Calculated properties

Task: estimate the r2SCAN meta-GGA result for the (110) surface of MnAu4 in I4/m (ending in Au over Au and Mn).
Answer: μ_loc (topmost Mn atoms) 4.29 μ_B

Q: What does r2SCAN meta-GGA give for the (01-12) surface of Ba4Ir2O9 in P-3m1 (ending in half a plane of O over Ir, 2 O and BaO)?
A: The μ_loc (topmost Ir atoms) is 0.87 μ_B.